Computed values

Task: estimate the r2SCAN ΔSCF on r2SCAN+rVV10 geometries result for a surface Ru atom (bonded to 6 Al and 4 Ru, and to C of the adsorbate; 0.1 Å above the adsorbate-free surface's top heavy atom; one of 2 alike) beside reacted InMe3 (split into CH3In (on Al and Ru) and 2 × CH3 (on Al and Ru)) on clean RuAl(110) slab (areal coverage of 1.00 per square nanometer) (remark: its lab check passed, but had no case like this; other products may be lower).
Answer: Ru 3d5/2 BE shift from the substrate signal 0.13 eV, initial-state contribution to the substrate-referenced ruthenium 3d5/2 binding-energy shift 0.22 eV and final-state component of the Ru 3d5/2 CLS (referenced to the substrate line) -0.09 eV